Computed values

formula  space group  functional  result  measured
ordered W0.8Mo0.2C  Amm2  r²SCAN  density 14.24 g/cm³; energy above competing phases 1 meV/atom; cohesive energy 7.73 eV/atom; states at Fermi level 0.15 per eV per atom  -
Sr3InP3  Pnma  r²SCAN+rVV10  density 4.08 g/cm³; energy above competing phases -29 meV/atom; cohesive energy 3.90 eV/atom  density 4.06 g/cm³ (orthorhombic, X-ray density)
CoSbTe  P21/c  r²SCAN+rVV10  density 8.26 g/cm³; energy above competing phases -23 meV/atom; cohesive energy 3.63 eV/atom; states at Fermi level 0.21 per eV per atom  CoSbTe (marcasite type, Pnnm): density 8.11 g/cm³ (298 K, X-ray density)
Y3Al4C5  P3m1  r²SCAN  density 4.19 g/cm³; cohesive energy 5.68 eV/atom; states at Fermi level 0.283 per eV per atom  -
Er2Fe2Tl  Cmmm  r²SCAN  density 10.36 g/cm³; states at Fermi level 0.578 per eV per atom  -
Sr2YSbO6  P21/c  r²SCAN  density 5.69 g/cm³; energy above competing phases -72 meV/atom; cohesive energy 5.67 eV/atom  -
B2SeS  R3m  rev-vdW-DF2  density 3.68 g/cm³  -
KLa2Pa2As5  R-3m  GGA-PBE  density 6.68 g/cm³; energy above competing phases 5 meV/atom; cohesive energy 4.96 eV/atom; states at Fermi level 0.95 per eV per atom  -
La2Ti2Ge2H3  I4/mmm  r²SCAN+rVV10  density 5.93 g/cm³; energy above competing phases -42 meV/atom; cohesive energy 4.55 eV/atom; states at Fermi level 0.33 per eV per atom  -
Pb3ZnTiGe4O14  C2  GGA-PBEsol  density 6.65 g/cm³  -
Mg2Rh2Al  P4/mmm  r²SCAN  density 6.08 g/cm³; energy above competing phases 16 meV/atom; cohesive energy 4.31 eV/atom; states at Fermi level 0.19 per eV per atom  -
PrAlGe  I41md  r²SCAN  density 5.88 g/cm³; energy above competing phases -70 meV/atom; states at Fermi level 0.06 per eV per atom  -
Ba2Mg2Bi2O  I4/mmm  r²SCAN+rVV10  density 6.42 g/cm³; energy above competing phases 218 meV/atom; cohesive energy 3.67 eV/atom  -
SrY4In5  P4/mmm  GGA-PBE  density 6.02 g/cm³; energy above competing phases 8 meV/atom; cohesive energy 3.48 eV/atom; states at Fermi level 0.65 per eV per atom  -
orthorhombic CsPbCl3  Pnma  r²SCAN+rVV10  density 4.29 g/cm³; energy above competing phases 9 meV/atom; cohesive energy 3.39 eV/atom  density 4.24 g/cm³ (orthorhombic, 298 K)
Na2ThP2  P-3m1  r²SCAN  density 4.59 g/cm³; energy above competing phases -38 meV/atom; cohesive energy 4.02 eV/atom  -
LuNiSn  Pnma  r²SCAN  density 10.16 g/cm³; energy above competing phases -47 meV/atom; cohesive energy 4.74 eV/atom; states at Fermi level 0.45 per eV per atom  -
LuPt2Si2  C2/m  r²SCAN  density 12.15 g/cm³; cohesive energy 6.04 eV/atom; states at Fermi level 0.277 per eV per atom  -
NaPa2As3  P-3m1  GGA-PBE  density 7.66 g/cm³; cohesive energy 4.84 eV/atom; states at Fermi level 1.04 per eV per atom  -
RbTl(BF4)2  R-3m  r²SCAN  density 4.10 g/cm³; energy above competing phases 11 meV/atom; cohesive energy 4.89 eV/atom  -
TiNb4Ge3  I4/mcm  r²SCAN  density 8.07 g/cm³; cohesive energy 5.84 eV/atom; states at Fermi level 0.609 per eV per atom  -
Tb2RuGe2  C2/m  r²SCAN  density 9.04 g/cm³; energy above competing phases -2 meV/atom; states at Fermi level 0.53 per eV per atom  -
NaLuTiO4  P-421m  r²SCAN+rVV10  density 6.06 g/cm³; energy above competing phases 15 meV/atom; cohesive energy 6.44 eV/atom  -
Na2Pt2O3  I41/amd  r²SCAN  density 7.52 g/cm³; cohesive energy 4.00 eV/atom  -